{"formula": "H-covered diamond (111) surface", "case": "neutral S atom on C's site, A = 0.88 nm² per surface cell", "xc": "HSE06-D3(BJ)//r2SCAN+rVV10", "remark": "r2SCAN+rVV10 missed its lab check; a carrier lies partly on the slab's underside; includes a rearrangement of the surface; its electronic state is in doubt", "energy change on moving the substituent from the eighth atomic layer to the second (negative if favourable) [eV]": -4.29}